Simulation summary

| crystal | case | functional | remark | core-level Hf 4f7/2 binding-energy shift (relative to the substrate's own line) [eV] |
|---|---|---|---|---|
| amorphous HfO2 with 6.7 OH groups/nm² | surface Hf atom (bonded to 6 O, and to O of the adsorbate; 2.3 Å below the adsorbate-free surface's top heavy atom; one of 2 alike) beside intact adsorbed butanal, adsorbate coverage of 0.84 per nm² | HSE06 ΔSCF on r²SCAN+rVV10 geometries | its lab check passed, but had no case like this; one small patch, and a learned potential made the glass; a bond of the surface opens; less sure for a transition metal in a compound | 0.51 |